DFT results

RPBE + transition-state theory with r²SCAN vibrations gives the Si vacancy on the Si-terminated (101) surface of ThSi₂-type LaSi₂ (ideal, unreconstructed surface) (remark: the same calculation in r2SCAN missed its lab check on pure metals' adatoms; its lowest form is 2 × Si vacancy plus Si adatom; a lower path may exist; a lower form of the defect may exist; may not be converged with the cell's size; another, rearranged cut of this plane is lower; this ideal face wouldn't be stable in equilibrium) a log10 of the defect diffusion coefficient in cm²/s at 300 °C perpendicular to [010] of -19.1.
r²SCAN + transition-state theory with r²SCAN vibrations gives Si on W's site paired with one W vacancy in WSi2 (I4/mmm) (remark: this method missed its lab check on diffusion in compounds; a lower path may exist) a log10(D_defect,c / cm² s⁻¹) at 300 °C of -60.5.
PBEsol + transition-state theory with r²SCAN vibrations gives a vacancy on the Pd sublattice at the Si-terminated (001) surface of MnP-type PdSi (lowest-energy termination, no surface reconstruction) (remark: the same calculation in r2SCAN missed its lab check on pure metals' adatoms; its lowest form is Si vacancy plus Pd vacancy plus Si adatom; a lower path may exist; a lower form of the defect may exist; may depend on the cell's size; this ideal face wouldn't be stable in equilibrium) a log10 of the defect diffusion coefficient along [010] in cm²/s at 300 °C of -16.7.
PBEsol + transition-state theory with r²SCAN vibrations predicts that interstitial Ni in Ni2Si (Pnma) (remark: the same calculation in r2SCAN missed its lab check on diffusion in compounds) has a log10(D_defect,c / cm² s⁻¹) at 300 °C of -4.5.
PBEsol + transition-state theory with r²SCAN vibrations gives an Alᵢ center in AlRe₂ (I4/mmm, No. 139) (remark: the same calculation in r2SCAN missed its lab check on diffusion in compounds; a lower path may exist) a log10 D_defect (cm²/s) at 300 °C, in-plane (⊥ c) of -3.8.
r²SCAN + transition-state theory with r²SCAN vibrations predicts that the Mo vacancy at the Si-terminated MoSi₂(101) surface (C11b structure) (lowest-energy termination, no surface reconstruction) (remark: this method missed its lab check on pure metals' adatoms; its lowest form is Si vacancy plus Si on Mo's site; a lower path may exist; may depend on the cell's size; may not be converged with the cell's size; uses lower magnetic states in which it wasn't relaxed; this ideal face wouldn't be stable in equilibrium) has a log10 of the defect diffusion coefficient along [010] in cm²/s at 300 °C of -24.3, a log10 of the mass-transfer surface diffusivity δ_s·D_s in cm^3/s along [010] at 100 °C, stoichiometric composition of -51.6, a log10 of the mass-transfer surface diffusivity δ_s·D_s in cm^3/s along [010] at 300 °C, stoichiometric composition of -36.5 and a log10 of the mass-transfer surface diffusivity δ_s·D_s in cm^3/s along [010] at 400 °C, stoichiometric composition of -32.3.